DFT results

Sr2ScPaO6 in I4/m, #87 was studied in r²SCAN, where its V/N equals 14.6 Å3/atom.
GdPt5 in F-43m, #216 was studied in GGA-PBE, where its magnetic moment equals 0.00 μ_B/atom.
Within HSE, RaBaPbTeO6 in P21/m is found to have a calculated band gap of 3.06 eV.
Rb2NaAu3Bi2 in R-3m, #166 was studied in r2SCAN+rVV10, where its shear modulus of elasticity equals 11.4 GPa and its E equals 29.5 GPa.
NaNi2AlO6 in P2/m, #10 was studied in r2SCAN+rVV10, where its calculated band gap equals 1.59 eV.
Within GGA-PBE, Cs2TlI3 in Cmc2_1, #36 is found to have a crystal density of 3.42 g/cm3, a formation energy with respect to competing phases of 44 meV atom⁻¹ and a cohesion energy of 2.46 eV per atom.
MnIn2GaO6 in P-6m2, #187 was studied in r²SCAN, where its calculated band gap equals 0.00 eV.
Within r2SCAN+rVV10, Rb2Ni3O4 in R-3m, #166 is found to have a V/N of 15.3 Å3/atom.
LiCaFeF6 in P1 was studied in r²SCAN, where its crystal density equals 3.11 g/cm3, its formation energy with respect to competing phases equals 72 meV atom⁻¹ and its cohesion energy equals 4.73 eV per atom.
Within PBEsol+DMFT at 600 K with a fixed double counting, paramagnetic, Mn9Be5Si13 in I4mm, #107 (double counting: fixed, kelvin: 600) is found to have a coefficient of the T-linear electronic heat capacity per formula unit in DMFT of 30.5 mJ/(mol K²).
Rb2CuNiF6 in C2, #5 was studied in r2SCAN+U, where its highest magnetic moment on any atom equals 1.72 μ_B, its saturation magnetic polarisation J_s equals 0.00 T and its energy change from FM to the most stable non-FM ordering equals -51.4 meV per magnetic atom.
Within GGA-PBE, Cs2MnSnTe4 in Fddd is found to have a formation enthalpy of -0.61 eV per atom.